Computed values

transition-state theory on r2SCAN+rVV10 predicts that a single Fe atom adsorbed on Au(100) (remark: this method missed its lab check on barriers) has a rate per path of hopping in the easiest direction (25 °C) of 2.9e-05 s⁻¹, a rate per path of hopping in the easiest direction (100 °C) of 0.087 s⁻¹, a rate per path of hopping in the easiest direction (250 °C) of 800 s⁻¹ and a rate per path of hopping in the easiest direction (400 °C) of 130000 s⁻¹.